Simulation summary

KO3Cl phase II | LDA | average electron effective mass 0.95 m₀
2H-MoTe2 [P63/mmc], sheet, 2 layers | GLLB-SC | average electron effective mass 0.55 m₀
WMoSe4 [Pmma], two-dimensional structure, 1-layer-thick film | r²SCAN (remark: doubtful) | average electron effective mass 0.50 m₀
Ba2ZrTiO6 [Fm-3m] | mBJ | average electron effective mass 0.81 m₀
TiSiC2 [R3m] | LAK | average electron effective mass 0.71 m₀
MgCd3Zn4O8 [R-3m] | mBJ | average electron effective mass 0.29 m₀
Cu2InScO4 [P-3m1] | GGA-PBEsol | average electron effective mass 0.49 m₀
WMoSeTe3 [P21/m] | r2SCAN+rVV10 (remark: doubtful) | average electron effective mass 0.56 m₀
HfZr3O8 [I-42m] | r²SCAN | average electron effective mass 0.87 m₀
AlSe [C2/m] | PBEsol+D3(BJ) | average electron effective mass 0.42 m₀
β-GaS [P63/mmc], two-dimensional structure, 4-layer slab | revPBE+D3(BJ) | average electron effective mass 0.50 m₀
SiGe5N8 [R-3m] | PBE+D3(BJ) | average electron effective mass 0.40 m₀
AlGaO3 [R3c] | LDA | average electron effective mass 0.35 m₀
BiAsF10 [P4/m] | PBE+D3 | average electron effective mass 1.46 m₀
Ga2SeS [Cm], sheet, 1 layer | r2SCAN+D3(BJ) | average electron effective mass 0.33 m₀
Ge4SSeTe2 [Pm], sheet, 2 layers | rev-vdW-DF2 (remark: doubtful) | average electron effective mass 2.50 m₀
YAl5N6 [P2/m] | mBJ | average electron effective mass 0.53 m₀
HfSnGe2O8 [C222] | GGA-PBE | average electron effective mass 0.33 m₀
MgCdZn2Sn2O8 [C2/m] | LDA | average electron effective mass 0.19 m₀
Mo2S3Se [Cm], two-dimensional structure, 2-layer slab | GLLB-SC | average electron effective mass 0.51 m₀
Sc3AlO6 [R3] | GGA-PBEsol | average electron effective mass 2.32 m₀
MgZn5O6 [P3m1] | GGA-PBE | average electron effective mass 0.18 m₀
H5As2PO10 [P-1] | r2SCAN+D3(BJ) | average electron effective mass 0.56 m₀
Ga2TeSe [P63mc], two-dimensional structure, 3-layer slab | r2SCAN+D3(BJ) (remark: doubtful) | average electron effective mass 0.16 m₀
InVC2 [R3m] | GGA-PBEsol | average electron effective mass 0.71 m₀
La2InGaO6 [R-3] | LDA (VWN) | average electron effective mass 0.53 m₀
FeC2N2Te2 [C2/m], two-dimensional structure, 2-layer slab | LDA (remark: doubtful) | average electron effective mass 0.60 m₀
InAlS3 [Cc] | r²SCAN | average electron effective mass 0.33 m₀
In6TeSSe4 [Cm], two-dimensional structure, 1-layer-thick film | LDA | average electron effective mass 0.17 m₀
CdZn3O4 [Pm] | r²SCAN | average electron effective mass 0.14 m₀
BiSbSe2Te [P2/m] | PBEsol+D3(BJ) | average electron effective mass 0.11 m₀
Ga3Al5As8 [Cm] | r²SCAN | average electron effective mass 0.12 m₀